Computed values

AlTiN2 (I41/amd), migration of the Pt interstitial, an ordered alloy | r2SCAN | Bader charge of Pt (at the transition state) -0.41 e | magnetic moment of Pt (at the transition state) 0.0 μB | relaxation volume (at the transition state) 29.9 Å³ | shortest Pt-N distance (at the transition state) 1.88 Å | shortest Pt-Al distance (at the transition state) 2.11 Å | shortest Pt-Ti distance (at the transition state) 2.20 Å
SiMe3(OEt) adsorbed on amorphous Al2O3 with 7.2 OH per nm², coverage 0.90 per nm², intact | r²SCAN+rVV10 (remark: one small patch, and a learned potential made the glass; the surface is metastable, as it has a lower form) | net Bader charge on the adsorbate 0.00 e | vacuum level shift on adsorption -0.76 eV
the reaction Ta(CH3O)3(NH3)* → Ta(CH3O)2(NH3)* + CH3O* on N-terminated ε-TaN(10-11) | RPBE//rev-vdW-DF2 (remark: this method puts whole depositions too far uphill) | reaction energy (each species adsorbed separately) -0.92 eV
Σ43 (556)[1-10] symmetric tilt grain boundary in bcc W | r2SCAN (remark: not checked against measurements) | work of separation 5.10 J/m²